DFT results

At the GGA-PBEsol level, the neutral V_Se defect (site 1 of 2) in MnGa₂S₂Se₂ (space group #1) (relative to the pure elements, supercell of 35 atoms) shows an energy of formation of 2.51 eV.